Formula, Space group, Theory, Remark, Result
Mg7Ni4V4O17, P1, hybrid DFT (HSE06), -, largest atomic moment 1.70 μB; magnetisation 0.15 T; lead of parallel spins over the best other order -203 meV per magnetic atom
intermetallic Co2Ir5Zn, P-6m2, DFT (r2SCAN), the magnetic order is undecided, largest atomic moment 2.17 μB; magnetisation 0.55 T; size of the spin polarisation at Fermi level 4 %; lead of parallel spins over the best other order 2 meV per magnetic atom
titanium tantalum nitride (TiTaN2), P63/mmc, DFT (r2SCAN), the magnetic order is undecided, largest atomic moment 0.28 μB; magnetisation 0.13 T; size of the spin polarisation at Fermi level 5 %; lead of parallel spins over the best other order 2 meV per magnetic atom
thallium plutonium oxide (Tl2PuO4), Pbam, DFT (r2SCAN), the magnetic order is undecided, largest atomic moment 1.91 μB; magnetisation 0.18 T